DFT results

TaMn5Al4 (P4/mmm) was studied in PBEsol (remark: without LO-TO splitting), where its highest phonon wavenumber at q = 0 (without LO–TO splitting) equals 338 1/cm.